When BeZnPb2Sb2As2 (P1) is calculated with optPBE-vdW, the average volume per atom is 29.2 A^3/atom. We ran r2SCAN+rVV10 on 2H-WTe2 and found that its average volume per atom is 25.7 A^3/atom.